Simulation summary

the reaction Ru(C6H6)(chd)* + O* → Ru(chd)* + cyclo[CH(O)CHCHCHCHCH]* on Ru(0001) precovered with 7.5 O per nm² (1.59 nm² cell, chd: 1,3-cyclohexadiene) was studied in RPBE//rev-vdW-DF2 (remark: the path may rise further; only an estimate, as no saddle converged), where its ΔE‡ from the separately adsorbed reactants equals 1.13 eV.
the reaction Rh(cod)(Cp)* + O* → Rh(cyclo[CCHCHCHCH])(cod)* + OH* on Rh(211) precovered with 7.9 O per nm² (1.78 nm² cell, cod: 1,5-cyclooctadiene) was studied in rev-vdW-DF2 (remark: this method missed its lab check on clean surfaces' barriers; the surface itself rearranges; the layer rearranges into a higher form than its reference, and a lower one may exist; an adsorbate's ring lies on the surface, and has nearly left its metal), where its ΔE‡ from the separately adsorbed reactants equals 0.84 eV.